Q: What does r2SCAN give for the tungsten cobalt phosphide WCoP$_{2}$ (P6$_{3}$/mmc, no. 194)?
A: The phonon-limited resistivity at 300 K is 26 μΩ cm.

Task: estimate the PBEsol result for YMn₂Si₂ (I4/mmm).
Answer: phonon-limited resistivity at 300 K 30 μΩ cm

Q: What does PBEsol give for the manganese iron boride MnFeB$_{2}$ (Amm2, no. 38)?
A: The phonon-limited resistivity at 300 K is 22 μΩ cm.

Task: estimate the PBEsol + SOC result for LaAuIn (P-62m).
Answer: phonon-limited resistivity at 300 K 49 μΩ cm

Q: What does r2SCAN give for LaYZn₂Ge₂ (P6₃/mmc)?
A: The phonon-limited resistivity at 300 K is 36 μΩ cm.

Q: What does PBEsol + SOC give for intermetallic TiIrPtZn (I$\bar{4}$m2, no. 119)?
A: The phonon-limited resistivity at 300 K is 10 μΩ cm.

Q: What does r2SCAN give for intermetallic V$_{3}$Rh (Pm$\bar{3}$n, no. 223)?
A: The phonon-limited resistivity at 300 K is 23 μΩ cm.

Q: What does r2SCAN give for the strontium magnesium iridium silicide SrMgIr$_{2}$Si (P4/nmm, no. 129)?
A: The phonon-limited resistivity at 300 K is 12 μΩ cm.